crystal; method; log10 of the forward rate constant in s⁻¹ (200 °C); log10 of the forward rate constant in s⁻¹ (300 °C); log10 of the forward rate constant in s⁻¹ (400 °C); log10 of the backward rate constant in s⁻¹ (300 °C, per site at unit coverages)
Rh(cyclo[CCHCHCHCH])(C₂H₄)₂* → Rh(C₂H₄)₂* + cyclo[CCHCHCHCH]* on the Al/Rh-terminated RhAl(110) surface; harmonic transition-state theory on RPBE//rev-vdW-DF2; 10.7; 11.2; 11.5; 8.0